DFT results

tetragonal BaFeBr4 (space group No. 114) (species: O2) was studied in r2SCAN, where its energy given off on taking up O2 equals 4.62 eV per molecule and its mass that the first step takes up as O2 equals 1.2 %.

monoclinic Sr3Al2As4 (space group No. 15) was studied in r2SCAN+rVV10, where its energy given off on taking up O2 equals 9.63 eV per molecule and its mass that the first step takes up as O2 equals 7.8 %.

tetragonal CsHgAsS4 (space group No. 82) was studied in r2SCAN+rVV10 (remark: the crystal is unstable), where its energy given off on taking up O2 equals 4.88 eV per molecule.

Within r2SCAN, orthorhombic K2Pd3S4 (space group No. 70) is found to have an energy given off on taking up O2 of 4.78 eV per molecule and a mass that the first step takes up as O2 of 12.2 %.

Within r2SCAN+rVV10, orthorhombic TlNbS3 (space group No. 62) is found to have an energy given off on taking up O2 of 5.37 eV per molecule and a mass that the first step takes up as O2 of 4.2 %.

Within r2SCAN, Ti5Mo5Ge2B4 (space group Cm) (species: O2) is found to have an energy given off on taking up O2 of 9.75 eV per molecule and a mass that the first step takes up as O2 of 1.5 %.

Within r2SCAN, orthorhombic Ag2Cu7O8 (space group No. 35) (species: O2, start: crystal) (remark: the crystal is unstable) is found to have an energy given off on taking up O2 of 2.50 eV per molecule.

Within r2SCAN+rVV10, monoclinic CsGaTe2 (space group No. 15) is found to have an energy given off on taking up O2 of 5.47 eV per molecule and a mass that the first step takes up as O2 of 5.2 %.

Within r2SCAN, Sc2Zr3Si4 (space group P21/c) (species: O2) is found to have an energy given off on taking up O2 of 12.12 eV per molecule and a mass that the first step takes up as O2 of 1.7 %.

triclinic C3N4 (space group No. 1) was studied in r2SCAN+rVV10 (remark: the crystal is unstable), where its energy given off on taking up O2 equals 4.71 eV per molecule.

Within r2SCAN, orthorhombic Tl2HgGeS4 (space group No. 31) is found to have an energy given off on taking up O2 of 4.02 eV per molecule and a mass that the first step takes up as O2 of 11.8 %.

monoclinic LiInS2 (space group No. 6) was studied in r2SCAN (remark: the crystal is unstable), where its energy given off on taking up O2 equals 4.71 eV per molecule.

Within r2SCAN+rVV10, tetragonal ordered Cd0.5Zn0.5S (space group No. 115) (remark: the crystal is unstable) is found to have an energy given off on taking up O2 of 3.99 eV per molecule.

orthorhombic K2AgVS4 (space group No. 70) was studied in r2SCAN+rVV10, where its energy given off on taking up O2 equals 4.73 eV per molecule and its mass that the first step takes up as O2 equals 25.2 %.

beta-AuSe (space group C2/m) was studied in r2SCAN+rVV10 (remark: the crystal is unstable), where its energy given off on taking up O2 equals 2.14 eV per molecule.

Within r2SCAN, trigonal ThCu2P2 (space group No. 164) (remark: the crystal is unstable) is found to have an energy given off on taking up O2 of 9.30 eV per molecule.

tetragonal ErPt2Au (space group No. 123) was studied in r2SCAN (remark: the crystal is unstable), where its energy given off on taking up O2 equals 9.48 eV per molecule.

Rb2TeSe4 (space group C2/m) was studied in r2SCAN+rVV10, where its energy given off on taking up O2 equals 3.25 eV per molecule and its mass that the first step takes up as O2 equals 6.5 %.

Within r2SCAN, sulvanite-type Cu3TaSe4 (space group P-43m) is found to have an energy given off on taking up O2 of 5.75 eV per molecule and a mass that the first step takes up as O2 of 5.8 %.

cubic GdAuSn (space group No. 216) was studied in r2SCAN, where its energy given off on taking up O2 equals 9.10 eV per molecule and its mass that the first step takes up as O2 equals 5.1 %.

Within r2SCAN+rVV10, trigonal Hg2P2Se6 (space group No. 163) (remark: the crystal is unstable) is found to have an energy given off on taking up O2 of 5.77 eV per molecule.

Within r2SCAN+rVV10, marcasite-type RuTe2 is found to have an energy given off on taking up O2 of 3.06 eV per molecule and a mass that the first step takes up as O2 of 26.9 %.

Within r2SCAN, orthorhombic DyPtSi (space group No. 62) (remark: the crystal is unstable) is found to have an energy given off on taking up O2 of 10.46 eV per molecule.

trigonal CsPt2IrSe6 (space group No. 162) was studied in r2SCAN+rVV10, where its energy given off on taking up O2 equals 3.43 eV per molecule and its mass that the first step takes up as O2 equals 1.0 %.

orthorhombic DyPt2Si (space group No. 62) (species: O2, start: crystal) was studied in PBE, where its energy given off on taking up O2 equals 8.59 eV per molecule and its mass that the first step takes up as O2 equals 2.9 %.

Within r2SCAN, orthorhombic CaMgPd (space group No. 62) is found to have an energy given off on taking up O2 of 12.15 eV per molecule and a mass that the first step takes up as O2 of 9.4 %.

Within r2SCAN, tetragonal TlTbTe4 (space group No. 125) (remark: the crystal is unstable) is found to have an energy given off on taking up O2 of 7.64 eV per molecule.

tetragonal BaS3 (space group No. 113) was studied in r2SCAN, where its energy given off on taking up O2 equals 4.79 eV per molecule and its mass that the first step takes up as O2 equals 27.4 %.

Within r2SCAN+rVV10, RbAuTe (space group Cmcm) (remark: the crystal is unstable) is found to have an energy given off on taking up O2 of 3.97 eV per molecule.

NaCu3TiS4 (space group P-43m) was studied in r2SCAN, where its energy given off on taking up O2 equals 5.51 eV per molecule and its mass that the first step takes up as O2 equals 4.1 %.

Within r2SCAN+rVV10, monoclinic TlRhSn2S6 (space group No. 12) is found to have an energy given off on taking up O2 of 4.19 eV per molecule and a mass that the first step takes up as O2 of 6.5 %.

Within r2SCAN+rVV10, IrPS (space group P213) (remark: the crystal is unstable) is found to have an energy given off on taking up O2 of 4.62 eV per molecule.